| Formula | Space group | Functional | Bulk modulus B_0 [GPa] |
|---|---|---|---|
| Ba₃SrSi₂ | P2₁/m, monoclinic | GGA-PBEsol | 27 |